Simulation summary

1. monoclinic ordered Mg₀.₁₂₅Zn₀.₈₇₅Te in Pm: PBEsol mean atomic volume 28.6 A^3/atom
2. trigonal InBNP in P3m1, -1.6% biaxial strain in the (0001) plane: PBEsol relative change in the (0001) interplanar spacing 0.484 %
3. 3R-indium monoselenide: PET-OMAD-S+D3(BJ) (machine-learned potential) mean atomic volume 27.3 A^3/atom
4. orthorhombic CuSbF₄ in Cmmm, at 12 GPa: LDA computed band gap 0.00 eV
5. orthorhombic ordered GaP₀.₅As₀.₅ in Pmn2₁, on the lattice of In2PAs: PET-OMat-S+D3(BJ) (machine-learned potential) G_Hill 32.77 GPa, E_VRH 62.95 GPa, polycrystalline Poisson's ratio ν (Hill average) -0.040, polycrystalline longitudinal sound velocity 4.093 km s⁻¹, isotropic aggregate VS 2.949 km s⁻¹, Debye temperature from elastic constants 316.3 K
6. CrTaN2 in P4/mmm: PBE computed band gap 0.00 eV
7. baddeleyite-type hafnium oxide: HSE06@PBE computed band gap 5.78 eV; vs observed: band gap = 5.7 eV (monoclinic)
8. In3PSb2 in I4/mmm: SevenNet-0 (machine-learned potential) elastic tensor component C11 74.58 GPa, elastic tensor component C12 49.74 GPa, elastic tensor component C13 33.39 GPa, elastic tensor component C33 23.06 GPa, elastic tensor component C44 -43.55 GPa
9. orthorhombic intermetallic RuCuGa₄ in Pmmm, +1.5% biaxial strain in the (001) plane, other dimensions held: PBE+rVV10L computed band gap 0.00 eV
10. monoclinic Ta₂NbWO₈ (tantalum niobium tungsten oxide) in C2/m, C2/m order: PBEsol computed band gap 0.00 eV
11. trigonal Hg₂AsBr in P3m1: PET-OMAD-S (machine-learned potential) lowest zone-center optical phonon frequency (negative if imaginary) 41.93 1/cm
12. tetragonal Cu₂GaAlSe₄ (copper gallium aluminum selenide) in I4̄, +3% uniaxial strain along [100]: LDA harmonic mean of the directional hole effective masses 0.150 m_0
13. orthorhombic AuI (gold(I) iodide) in Cmcm, on the lattice of InI: r2SCAN (remark: doubtful) average nearest-neighbor distance ⟨dNN⟩ 2.610 Å, ⟨d⟩ from the Au site to its 9 NNs 3.626 Å
14. hexagonal WCoGe (tungsten cobalt germanide) in P6̄2m: LDA DOS within ~0.2 eV of EF 1.318 states/eV per atom, largest atomic spin magnetic moment 0.000 Bohr magnetons
15. hexagonal close-packed iridium, +1.5% biaxial strain in the (11-20) plane: PBEsol (remark: doubtful) mean Fermi speed 5.096 10⁵ m/s
16. monoclinic ordered Sn₀.₂₅Si₀.₇₅S₂ in C2: revPBE+D3(BJ) (remark: doubtful: it relaxed to a cell whose proportions differ from the given one's by over 8%) computed band gap 2.00 eV
17. monoclinic CdZnNb₂S₇ (cadmium zinc niobium sulfide) in C2: MACE-MPA-0+D3(BJ) (machine-learned potential) ΔHf -0.64 eV atom⁻¹
18. Pb2HfTiO6 in Pmm2, +1% biaxial strain in the (001) plane, other dimensions held: PBEsol (remark: without LO-TO splitting) highest phonon wavenumber at q = 0 (without LO–TO splitting) 699 1/cm
19. orthorhombic Ti₂WMoSi₄ (titanium tungsten molybdenum silicide) in Pmm2: r2SCAN (remark: doubtful: it includes the strain energy of another functional's geometry) ΔHf -0.31 eV atom⁻¹
20. 2H-niobium disulfide in P6₃/mmc, at 8 GPa: PBE+D3(BJ) DOS within ~0.2 eV of EF 0.829 states/eV per atom
21. tetragonal VNbO₄ (vanadium niobium oxide) in P4̄m2, at 4 GPa: PBEsol mean atomic volume 9.6 A^3/atom
22. monoclinic Ga₆SbPTe₄ in C2/m: PET-MAD-S 1.6 (machine-learned potential) compression modulus 55 GPa
23. Ge₄SSeTe₂, freestanding sheet: HSE06@PBE computed band gap 0.82 eV
24. hexagonal CoP (cobalt monophosphide) in P6̄m2: PBEsol DOS within ~0.2 eV of EF 0.743 states/eV per atom, mean Fermi speed 3.861 10⁵ m/s, ΔE relative to Pnma 268.9 meV per atom